| Formula | Method | Remark | ΔH_298K for the reaction [kJ/mol] | Gibbs free energy of reaction at 298 K and 1 bar [kJ/mol] | Gibbs free energy of reaction at 500 K and 1 bar [kJ/mol] | Gibbs free energy of reaction at 700 K and 1 bar [kJ/mol] |
|---|---|---|---|---|---|---|
| gas-phase reaction InMe3 + NH3 → InMe2(NH2) + CH4 | ωB97M-V//PBE0-D3(BJ) | not checked against measurements | -45.1 | -43 | -43 | -42 |